r2SCAN+rVV10 run on clean TiN (100) facet, (benzene)(1,3-cyclohexadiene)ruthenium adsorbed on a full inhibitor layer of acetylacetone (enol) (bound by Hacac → C5H7O2* + ½ H2; 3.4 per nm²), less one molecule per cell,, A = 1.78 nm² per cell (remark: its electronic state is in doubt) finished: shortest distance from the molecule's Ru to an inhibitor's H = 3.07 Å, z(Ru, precursor) − z(top heavy atom, undisturbed layer) = 3.4 Å, net QTAIM (Bader) charge of the adsorbed species = 0.00 e